Within Stillinger-Weber (force field), trigonal ordered ZnS0.5Te0.5 (#156) is found to have a lowest Γ-point phonon frequency excluding acoustic modes (imaginary reported as negative) of 35.02 1/cm.
Within PBEsol, Rb2Ba2AsSb (P4mm) (remark: without LO-TO splitting) is found to have a maximum zone-center phonon frequency (no LO-TO splitting) of 119 1/cm.